* Lu-Pb compound LuPb2 in I4/mmm, tetragonal, (100) facet, 7.7 Å film: HISS calculated electronic band gap 0.00 eV
* TaSi4C5 in P3m1, Ga substituting for Ta, 1 in 4: HSE06 hybrid DFT DOS near EF (about ±0.4 eV) 0.035 states/eV per atom
* WMo2Al in Fm-3m, neutral Mo-on-Al antisite, 32-atom cell, from the pure elements: DFT (PBEsol) formation energy E_f -0.33 eV
* strontium nickel zinc phosphide Sr2NiZn2P3 in P6_3/mmc, hexagonal: r2SCAN meta-GGA DOS near EF (about ±0.4 eV) 0.313 states/eV per atom, maximum atom-resolved spin moment 0.244 μB
* trirutile ZnTa2O6(100) surface, 7.1 Å film: DFT (PBEsol) valence band maximum below the vacuum level 7.45 eV
* lead cadmium tin selenide Pb2Cd2SnSe5 in R-3m, rhombohedral: DFT (PBEsol) (remark: doubtful: the gap is so narrow that the bands may be inverted) electron band mass 0.18 m_0
* Rb4OBr2 in I4/mmm, tetragonal: HSE06 hybrid DFT calculated electronic band gap 1.74 eV
* Ga4TeS3 in Cm, monoclinic, sheet, 2 layers: DFT-LDA calculated electronic band gap 1.05 eV
* HfNb17C15 in Cm: r2SCAN meta-GGA DOS near EF (about ±0.4 eV) 0.321 states/eV per atom
* barium hafnium iron oxide Ba2HfFeO6 in Fm-3m, cubic, v_Ba^{×} defect, 30-atom cell, from the pure elements: HSE06 hybrid DFT (remark: doubtful: it includes the strain energy of another functional's geometry) formation energy E_f 9.35 eV
* CaSnGeP2 in R3m, rhombohedral: r2SCAN+rVV10 (remark: doubtful) optical constant n at 589 nm 4.205
* lanthanum platinum indium germanide La2Pt3InGe4 in P-4m2, tetragonal, v_Ge^{×} defect (site 3 of 3), 30-atom cell: r2SCAN meta-GGA mean radial shift ⟨Δr⟩ of the defect's first neighbours (negative if inward) -0.159 Å, largest displacement magnitude among host-lattice atoms 0.669 Å
* Zr3MnAl3Si2 in P-62m, (10-10) surface, 5.7 Å film: DFT (PBEsol) surface energy σ 1.85 J/m^2
* In4As3Sb in Pmm2, orthorhombic, Sn_As defect (site 2 of 2), 1 in 12: DFT (PBEsol) substitutional energy 1.08 eV
* W2P3 in C2/m, neutral O interstitial, 30-atom cell, W-rich: DFT (PBEsol) formation energy E_f 0.26 eV
* Al5N4P in I-4m2, neutral N interstitial, 50-atom cell, from the pure elements: r2SCAN meta-GGA formation energy E_f -0.06 eV
* potassium vanadium bromide K2VBr6 in Fm-3m, cubic: r2SCAN meta-GGA total magnetic moment per atom 0.11 μ_B/atom
* Mn-Cu-Zn compound MnCu2Zn6 in C2/m, monoclinic: r2SCAN meta-GGA (remark: not the ground state; without LO-TO splitting) highest phonon wavenumber at q = 0 (without LO–TO splitting) 227 1/cm
* MnPt7Ge2Bi2 in I4/mmm, tetragonal, Mn_Ge^{×} defect, 24-atom cell: PBEsol+DMFT maximum long-time d-shell magnetic moment in the paramagnetic phase 4.303 μB, maximum equal-time d-shell moment 4.371 μB
* Y-Al compound YAl2 in I4_1/amd, tetragonal: DFT (PBEsol) DOS near EF (about ±0.4 eV) 0.534 states/eV per atom
* Ir2Pt2Ni in C2/m: DFT (PBEsol) density ρ 20.04 g/cc, mean nearest-neighbor separation 2.610 Å, a-axis length 21.75 Å, unit cell dimension b 2.711 Å, c-axis length 4.698 Å, ∠(a, c) of the conventional cell 94.31 deg
* La-Y-Ru-Pd compound LaYRuPd in F-43m, cubic, (110) facet, 9.9 Å film: r2SCAN+SOC vacuum work function 3.22 eV
* W-Cr compound WCr in Imma, orthorhombic, (001) facet, 12.8 Å film: PET-OMat-S (machine-learned potential) surface energy σ 3.13 J/m^2
* anticotunnite Mg2Si(010) surface, 10.4 Å film: PET-OMat-S (machine-learned potential) surface energy σ 0.86 J/m^2
* VSe2H, neutral H vacancy in a sheet, 48-atom cell, from the pure elements: HSE06 hybrid DFT (remark: doubtful: it includes the strain energy of another functional's geometry) formation energy E_f -0.23 eV
* V6PtNi in Pm-3, neutral Ni-on-Pt antisite, 32-atom cell, from the pure elements: PET-OMat-S (machine-learned potential) formation energy E_f 1.06 eV
* lead cadmium sulfide Pb5CdS6 in C2/m, monoclinic: MACE-MPA-0 (machine-learned potential) ΔHf -0.52 eV/atom
* iron iridium boride FeIrB, (100) film, about 8 Å thick (on the ordered crystal's own axes), with Co for the outermost Fe: DFT (PBEsol) total magnetic moment per atom 0.75 μ_B/atom
* Pt-Ni-Cu-Al compound PtNi3CuAl3 in P4mm, tetragonal, Ag_Pt defect, 1 in 4: DFT (PBEsol) DOS near EF (about ±0.4 eV) 0.417 states/eV per atom
* Y-Sc compound YSc4 in I4/m, tetragonal: DFT (PBEsol) DOS near EF (about ±0.2 eV) 1.765 states/eV per atom, G_Hill 24.42 GPa, Young's modulus (Voigt–Reuss–Hill average) 63.15 GPa, stiffness matrix element C11 76.97 GPa, stiffness matrix element C12 33.95 GPa, stiffness matrix element C13 41.78 GPa
* Ba-Mg-Al compound Ba3Mg2Al7 in R-3m, rhombohedral, Si_Al defect (6-fold site), 1 in 28: PET-MAD-S 1.6 (machine-learned potential) substitutional energy 0.12 eV
* SnGeSSe3 in P3m1, trigonal, v_Se^{×} defect (site 1 of 6), 36-atom cell, from the pure elements: SevenNet-l3i5+D3(BJ) (machine-learned potential) formation energy E_f 1.11 eV